Simulation summary

Bi$_{2}$Al$_{4}$O$_{9}$ (space group Pbam, #55) by r²SCAN → average static dielectric constant 12.6, average polar phonon energy 66 meV, mean energy of the phonon modes ⟨E$_{ph}$⟩ 53 meV
Li4Ta3NbO12 (space group R3) by r²SCAN → average static dielectric constant 36.7, average polar phonon energy 84 meV, mean energy of the phonon modes ⟨E$_{ph}$⟩ 47 meV
SrS3 (space group P-421m) by r²SCAN → average static dielectric constant 13.3, average polar phonon energy 23 meV, mean energy of the phonon modes ⟨E$_{ph}$⟩ 24 meV
Cu3TaTe4 (space group P-43m) by r²SCAN → average static dielectric constant 9.2, average polar phonon energy 18 meV, mean energy of the phonon modes ⟨E$_{ph}$⟩ 16 meV
CaAl2O4 (space group P21/m) by r²SCAN → average static dielectric constant 9.8, average polar phonon energy 87 meV, mean energy of the phonon modes ⟨E$_{ph}$⟩ 55 meV
In$_{3}$GaN$_{4}$ (space group Cm, #8) by r²SCAN → average static dielectric constant 13.4, average polar phonon energy 74 meV, mean energy of the phonon modes ⟨E$_{ph}$⟩ 44 meV
AgCuCdSiS$_{4}$ (space group I-4, #82) by r²SCAN → average static dielectric constant 9.5, average polar phonon energy 31 meV, mean energy of the phonon modes ⟨E$_{ph}$⟩ 27 meV
Ba$_{2}$AlSbO$_{6}$ (space group Fm-3m, #225) by r²SCAN → average static dielectric constant 16.0, average polar phonon energy 72 meV, mean energy of the phonon modes ⟨E$_{ph}$⟩ 41 meV
Y$_{3}$CuGeSe$_{7}$ (space group P6$_{3}$, #173) by r²SCAN → average static dielectric constant 16.4, average polar phonon energy 25 meV, mean energy of the phonon modes ⟨E$_{ph}$⟩ 18 meV
CaSc2O4 (space group Pnma) by r²SCAN → average static dielectric constant 19.8, average polar phonon energy 77 meV, mean energy of the phonon modes ⟨E$_{ph}$⟩ 44 meV
spinel Mg$_{2}$GeO$_{4}$ by r²SCAN → average static dielectric constant 8.0, average polar phonon energy 87 meV, mean energy of the phonon modes ⟨E$_{ph}$⟩ 53 meV
Zn$_{2}$SeS (space group P3m1, #156) by r²SCAN → average static dielectric constant 8.8, average polar phonon energy 37 meV, mean energy of the phonon modes ⟨E$_{ph}$⟩ 23 meV